First-principles data

[DFT-r2SCAN] ordered In0.75Ga0.25P in P-43m, cubic: electronic permittivity by r2SCAN = 9.74
[DFT-r2SCAN] ordered Mg0.5Zn0.5O in P3m1, trigonal: electronic permittivity by r2SCAN = 3.43